{"compound": "short-circuited TiN(111)/Hf₀.₅Zr₀.₅O₂(001)/TiN(111) capacitor with a polar Pca2_1 film and Ti-terminated electrodes", "system": "8 cation planes thick, ordered alloy, rock-salt TiN strained to fit the film, single domain, polarization counted from cubic fluorite, with Si in place of all the outermost cations at its top interface, polarized toward the top interface", "method": "PBEsol on r2SCAN+rVV10 geometries", "remark": "not checked against measurements; an interface reacted", "out-of-plane electric field in the film (negative if it opposes the polarization) [MV/cm]": -2.2}
{"compound": "polar o-phase (Pca21) ZrO₂(001) with RuAl(110) top and bottom contacts shorted together", "system": "monodomain ferroelectric 8 cation layers thick, CsCl-phase RuAl strained to be commensurate with it, sharp interfaces, zero of polarization at cubic fluorite", "method": "RPBE on r2SCAN+rVV10 geometries", "remark": "not checked against measurements", "out-of-plane electric field in the film (negative if it opposes the polarization) [MV/cm]": 2.2}
{"compound": "a shorted capacitor of wurtzite Zn0.67Mg0.33O (0001) between Mo-ended MoN(0001) electrodes", "system": "8 cation planes thick, ordered alloy with zigzag chains of the rarer cation, NiAs-type MoN strained to fit the film, single domain", "method": "r2SCAN+rVV10", "remark": "not checked against measurements; an interface reacted; carriers spilled into the film in r2SCAN+rVV10, so barriers and fields reflect a pinned band edge, not the interface", "out-of-plane electric field in the film (negative if it opposes the polarization) [MV/cm]": -2.1}
{"compound": "a shorted capacitor of polar (Pca21) Hf0.5Zr0.5O2 (001) between Si-ended CoSi2(001) electrodes", "system": "8 cation planes thick, ordered alloy, fluorite-type CoSi2 strained to fit the film, abrupt single-domain model, polarization counted from cubic fluorite, with 1/2 N added for each outermost cation at its top interface, polarized away from the top interface", "method": "r2SCAN+rVV10", "remark": "not checked against measurements; the electrode is strained by up to 5.1%", "out-of-plane electric field in the film (negative if it opposes the polarization) [MV/cm]": 1.9}
{"compound": "a shorted capacitor of polar (Pca21) Hf0.5Zr0.5O2 (001) between W(110) electrodes", "system": "8 cation planes thick, ordered alloy, bcc W strained to fit the film, abrupt single-domain model, polarization counted from cubic fluorite, with Mo in place of all the outermost cations and 1 O added for each outermost cation at its top interface, polarized toward the top interface", "method": "r2SCAN+rVV10", "remark": "not checked against measurements", "out-of-plane electric field in the film (negative if it opposes the polarization) [MV/cm]": 3.7}
{"compound": "wurtzite Al₀.₈₆Sc₀.₁₄N(0001) thin-film capacitor with its top and bottom Ni(111) electrodes shorted together", "system": "MFM stack with abrupt interfaces, single-domain FE of 8 cation layers, lower-fraction cation in ordered zigzag chains, FCC nickel strained to the FE lattice", "method": "LDA on r2SCAN+rVV10 geometries", "remark": "not checked against measurements", "out-of-plane electric field in the film (negative if it opposes the polarization) [MV/cm]": 1.3}
{"compound": "wurtzite Al₀.₆₇Sc₀.₃₃N(0001) thin-film capacitor with its top and bottom Pt(111) electrodes shorted together", "system": "8 cation planes, zigzag-chain alloy, strained fcc platinum electrodes, atomically sharp interfaces, single domain, W interlayer substituting the first metal plane of the top electrode, polarization pointing away from the top electrode", "method": "r2SCAN+rVV10", "remark": "not checked against measurements", "out-of-plane electric field in the film (negative if it opposes the polarization) [MV/cm]": 9.1}
{"compound": "a shorted capacitor of wurtzite Al0.86B0.14N (0001) between Ir(111) electrodes", "system": "8 cation planes thick, ordered alloy with zigzag chains of the rarer cation, fcc Ir strained to fit the film, abrupt single-domain model", "method": "RPBE on r2SCAN+rVV10 geometries", "remark": "not checked against measurements", "out-of-plane electric field in the film (negative if it opposes the polarization) [MV/cm]": -3.6}
{"compound": "a shorted capacitor of tetragonal (P4mm) BaTiO3 (001) on SrO-ended SrRuO3(001) and under Pd(001)", "system": "17 cation planes thick, ending in TiO2, cubic perovskite SrRuO3 and fcc Pd strained to fit the film, abrupt single-domain model, polarized away from the top interface, reached by spontaneous reversal from the opposite polarity", "method": "RPBE on r2SCAN+rVV10 geometries", "remark": "not checked against measurements; sensitive to spin; a band edge is near the Fermi level in r2SCAN+rVV10, so carriers may spill into the film", "out-of-plane electric field in the film (negative if it opposes the polarization) [MV/cm]": -1.0}
{"compound": "short-circuited metal-ferroelectric-metal capacitor of P4mm PbZr₀.₅Ti₀.₅O₃(001) with LaO-terminated LaNiO₃(001) as the metal", "system": "17 cation monolayers, terminated by (Zr,Ti)O₂ planes, ordered alloy, strained cubic perovskite LaNiO₃ fitted to the film, sharp single-domain model", "method": "r2SCAN+rVV10", "remark": "not checked against measurements; the electrode is strained by up to 5.1%; sensitive to spin; carriers spilled into the film in r2SCAN+rVV10, so barriers and fields reflect a pinned band edge, not the interface", "out-of-plane electric field in the film (negative if it opposes the polarization) [MV/cm]": -5.7}
{"compound": "Pca2_1 Hf₀.₅Zr₀.₅O₂(111) ferroelectric capacitor with Pt(111) electrodes under short-circuit boundary conditions", "system": "6 cation planes thick, ordered alloy, fcc Pt strained to fit the film, abrupt single-domain model, polarization counted from cubic fluorite, with 1/2 O removed for each outermost cation at its top interface, polarized away from the top interface", "method": "LDA on r2SCAN+rVV10 geometries", "remark": "not checked against measurements", "out-of-plane electric field in the film (negative if it opposes the polarization) [MV/cm]": 1.4}
{"compound": "shorted capacitor of wurtzite Al0.67Sc0.33N (0001) on Pt(111) and under Zr-ended ZrN(111)", "system": "8 cation planes thick, ordered alloy with zigzag chains of the rarer cation, fcc Pt and rock-salt ZrN strained to fit the film, abrupt single-domain model, polarized away from the top interface", "method": "TASK on r2SCAN+rVV10 geometries", "remark": "not checked against measurements", "out-of-plane electric field in the film (negative if it opposes the polarization) [MV/cm]": 8.4}
{"compound": "short-circuited TaN(111)/Hf₀.₅Zr₀.₅O₂(001)/TaN(111) capacitor with a polar Pca2_1 film and Ta-terminated electrodes", "system": "8 cation planes thick, ordered alloy, rock-salt TaN strained to fit the film, abrupt single-domain model, polarization counted from cubic fluorite, with 1/2 O added and 1/2 H added for each outermost cation at its top interface, polarized toward the top interface", "method": "TASK on r2SCAN+rVV10 geometries", "remark": "not checked against measurements; an electrode reconstructed", "out-of-plane electric field in the film (negative if it opposes the polarization) [MV/cm]": 2.0}
{"compound": "a shorted capacitor of wurtzite Zn0.67Mg0.33O (0001) between Ti-ended TiC(111) electrodes", "system": "8 cation planes thick, ordered alloy with zigzag chains of the rarer cation, rock-salt TiC strained to fit the film, single domain", "method": "RPBE on r2SCAN+rVV10 geometries", "remark": "not checked against measurements; the electrode is strained by up to 6.1%; an interface reacted; carriers spilled into the film in r2SCAN+rVV10, so barriers and fields reflect a pinned band edge, not the interface", "out-of-plane electric field in the film (negative if it opposes the polarization) [MV/cm]": 5.9}
{"compound": "thin-film GaN(0001) capacitor (wurtzite phase, LaO-terminated LaNiO₃(001) electrodes, short-circuited)", "system": "8-cation-layer film, cubic perovskite LaNiO₃ coherently strained to the film, monodomain", "method": "PBEsol on r2SCAN+rVV10 geometries", "remark": "not checked against measurements; an electrode reconstructed; an interface reacted", "out-of-plane electric field in the film (negative if it opposes the polarization) [MV/cm]": -4.9}
{"compound": "Pca2_1 Hf₀.₅Zr₀.₅O₂(111) ferroelectric capacitor with Ir(111) electrodes under short-circuit boundary conditions", "system": "6 cation planes thick, ordered alloy, fcc Ir strained to fit the film, abrupt single-domain model, polarization counted from cubic fluorite, with 1/2 F added for each outermost cation at its top interface, polarized toward the top interface", "method": "RPBE on r2SCAN+rVV10 geometries", "remark": "not checked against measurements", "out-of-plane electric field in the film (negative if it opposes the polarization) [MV/cm]": 1.8}